Simulation summary

1. ordered Sc$_{0.5}$Al$_{0.5}$N (space group Amm2): PBE0 calculated minimum direct band gap 2.471 eV
2. Y$_{2}$BiO$_{2}$ (space group I4/mmm), +4.5% strain along [100], no Poisson relaxation: r²SCAN mean density of states in a window of roughly ±0.2 eV centred on E$_{F}$ 0.128 states/eV per atom, uniaxial stress σ (positive in tension) 5.503 GPa